Computed values

V12MnAl3 (space group Pmmm) by DFT (r2SCAN) -> saturation magnetisation μ_0M_s 0.20 T, spin polarization at E_F -34 %
Cl6CuPb2 (space group #14) by r2SCAN+U+rVV10 -> saturation magnetisation μ_0M_s 0.053 T
Cu2ScZn9 (space group #191) by DFT (r2SCAN) -> saturation magnetisation μ_0M_s 0.013 T, spin polarization at E_F -3 %
Ra2PtPuO6 (space group Fm-3m) by r2SCAN+U -> saturation magnetisation μ_0M_s 0.30 T
Rb2NiPu3O12 (space group P-1) by r2SCAN+U -> saturation magnetisation μ_0M_s 0.23 T
Ba4CrO12Ta3 (space group #229) by r2SCAN+U -> saturation magnetisation μ_0M_s 0.043 T, spin polarization at E_F -94 %
Ba2LaO6Re (space group #225) by DFT (r2SCAN) -> saturation magnetisation μ_0M_s 0.15 T, spin polarization at E_F 100 %
Fe3Zn (space group #10) by DFT (r2SCAN) -> saturation magnetisation μ_0M_s 1.85 T, spin polarization at E_F -38 %
SrScBi (space group I4/mmm) by r2SCAN+rVV10 -> saturation magnetisation μ_0M_s 0.10 T, spin polarization at E_F 56 %
Fe3RuSc2 (space group #166) by DFT (r2SCAN) -> saturation magnetisation μ_0M_s 0.79 T, spin polarization at E_F 37 %
Br6NaPu2 (space group #146) by r2SCAN+rVV10 -> saturation magnetisation μ_0M_s 0.41 T
NbV5Fe6 (space group Cmmm) by DFT (r2SCAN) -> saturation magnetisation μ_0M_s 0.39 T, spin polarization at E_F 38 %
Mn3Se6Si2 (space group #163) by DFT (r2SCAN) -> saturation magnetisation μ_0M_s 0.24 T
TlPuO(AsO4) (space group C2/c) by DFT (r2SCAN) -> saturation magnetisation μ_0M_s 0.35 T
Mn2O7PV (space group #8) by r2SCAN+U -> saturation magnetisation μ_0M_s 0.88 T
Co2Ni5Pd (space group #71) by DFT (r2SCAN) -> saturation magnetisation μ_0M_s 1.00 T, spin polarization at E_F -74 %
C12H16Br2CuN4O4 (space group P21/c) by r2SCAN+rVV10 -> saturation magnetisation μ_0M_s 0.029 T
O12SrV7 (space group #12) by r2SCAN+U -> saturation magnetisation μ_0M_s 0.73 T, spin polarization at E_F 100 %
Al2Sr6Zn (space group #71) by DFT (r2SCAN) -> saturation magnetisation μ_0M_s 0.021 T, spin polarization at E_F -27 %
In3PdPtTi3 (space group #174) by DFT (r2SCAN) -> saturation magnetisation μ_0M_s 0.045 T, spin polarization at E_F 13 %
Cl6MoTl (space group #166) by r2SCAN+U+rVV10 -> saturation magnetisation μ_0M_s 0.056 T
Ca8Mg4Sr (space group #139) by DFT (r2SCAN) -> saturation magnetisation μ_0M_s 0.012 T, spin polarization at E_F 2 %
Co3Nb2Pt2 (space group #12) by DFT (r2SCAN) -> saturation magnetisation μ_0M_s 0.33 T, spin polarization at E_F -20 %
MnNi4Rh (space group #12) by DFT (r2SCAN) -> saturation magnetisation μ_0M_s 1.22 T, spin polarization at E_F -39 %